Simulation summary

Task: estimate the r2SCAN+rVV10 shifted to the HSE06 gap result for monoclinic C$_{16}$H$_{12}$BrN (C2).
Answer: static refractive index n(0) 1.81, optical dielectric constant 3.27, RI at 589 nm 1.86, optical birefringence (λ → ∞) 0.181, birefringence at 589 nm 0.196 and Abbe no. 23

Task: estimate the r2SCAN+rVV10 shifted to the HSE06 gap result for tetragonal CsAl(NH$_{2}$)$_{4}$ (P4/n).
Answer: static refractive index n(0) 1.66, optical dielectric constant 2.76, RI at 589 nm 1.68, optical birefringence (λ → ∞) 0.023, birefringence at 589 nm 0.027 and Abbe no. 44